Calculated properties

rhombohedral magnesium carbodiimide (#166), ε_biax = +1% in the (11-20) plane
functional: PBEsol
remark: without LO-TO splitting
highest-frequency Γ mode without LO–TO splitting: 2137 cm-1

2H-CrS2 (P63/mmc), +5.4% shear strain between [11-20] and [0001]
functional: LDA
remark: without LO-TO splitting
highest-frequency Γ mode without LO–TO splitting: 532 cm-1

tetragonal Pd3Au (#139), under an applied pressure of 2 GPa
functional: HSE06
remark: without LO-TO splitting
highest-frequency Γ mode without LO–TO splitting: 201 cm-1

monoclinic KSnFI2 (#11), ε_biax = -3% in the (001) plane
functional: rVV10
remark: without LO-TO splitting
highest-frequency Γ mode without LO–TO splitting: 365 cm-1

trigonal LaAuMgSb2 (#156)
functional: HSE06
remark: without LO-TO splitting
highest-frequency Γ mode without LO–TO splitting: 254 cm-1

CaYAgSe3 (Cmcm)
functional: r2SCAN
remark: without LO-TO splitting
highest-frequency Γ mode without LO–TO splitting: 207 cm-1

cubic MgRh2In (#225)
functional: LDA
remark: without LO-TO splitting
highest-frequency Γ mode without LO–TO splitting: 291 cm-1

HfPbO4 (P-421m)
functional: PBEsol
remark: without LO-TO splitting
highest-frequency Γ mode without LO–TO splitting: 733 cm-1

Al5PAs4 (I-4m2)
functional: rev-vdW-DF2
remark: without LO-TO splitting
highest-frequency Γ mode without LO–TO splitting: 426 cm-1

tetragonal Ca4Mg (#87)
functional: r2SCAN
remark: without LO-TO splitting
highest-frequency Γ mode without LO–TO splitting: 184 cm-1

rhombohedral W2VMoC4 (#160)
functional: SevenNet-l3i5 (machine-learned potential)
remark: without LO-TO splitting
highest-frequency Γ mode without LO–TO splitting: 717 cm-1

tetragonal Pb2CuO4 (#139)
functional: HSE06
remark: without LO-TO splitting
highest-frequency Γ mode without LO–TO splitting: 573 cm-1

orthorhombic Ga4PAsSb2 (#25)
functional: SevenNet-0 (machine-learned potential)
remark: without LO-TO splitting
highest-frequency Γ mode without LO–TO splitting: 295 cm-1

rhombohedral La2Rh3Ge (#166)
functional: MACE-MPA-0 (machine-learned potential)
remark: without LO-TO splitting
highest-frequency Γ mode without LO–TO splitting: 210 cm-1

orthorhombic Ba2SrO3 (#63)
functional: r2SCAN
remark: without LO-TO splitting
highest-frequency Γ mode without LO–TO splitting: 450 cm-1

Li2LaLuTe4 (P2/m)
functional: r2SCAN
remark: without LO-TO splitting
highest-frequency Γ mode without LO–TO splitting: 213 cm-1